* La₈N₄S₃Se₃ (Pm), -1.5% (001) biaxial strain: PBE+D4 computed minimum direct band gap 1.405 eV
* NaMgHBr2 (Pmmm), at 2 GPa: GW (G₀W₀@PBE) computed minimum direct band gap 6.171 eV
* CsKCdSe₂ (P-4m2): GW (G₀W₀@PBE) computed minimum direct band gap 2.302 eV
* Mo4Se5Te3 (P3m1), +2.4% biaxial strain in the (0001) plane: HSE06@PBE computed minimum direct band gap 1.194 eV
* chalcopyrite-type zinc silicon phosphide, at the lattice parameters of ZnGeP₂: PBEsol computed minimum direct band gap 1.365 eV; vs observed: unstrained ZnSiP2 (I-42d): smallest direct gap = 2.96 eV (300 K, electroreflectance)
* Ga6AsN5 (P31m), +1.6% biaxial strain in the (0001) plane, other dimensions held: HSE06@PBE computed minimum direct band gap 1.602 eV
* rubidium tin bromide (Pm-3m): TPSS computed minimum direct band gap 0.677 eV
* LiBaBi (P-62m): HSE06@PBE computed minimum direct band gap 1.037 eV
* Ba₂ZrTiO₆ (Fm-3m): GW (G₀W₀@PBE) computed minimum direct band gap 3.919 eV
* aluminum arsenide, under an applied pressure of 2 GPa: HSE06@PBE computed minimum direct band gap 2.783 eV; vs observed: AlAs (zincblende, F-43m) at ambient pressure: smallest direct gap = 3.0 eV
* zinc-blende SiGe (F-43m): GFN1-xTB (tight binding) computed minimum direct band gap 1.859 eV
* Hf₂SnGeO₈ (Immm), -2.4% uniaxial deformation along [100]: HSE06@PBE computed minimum direct band gap 3.966 eV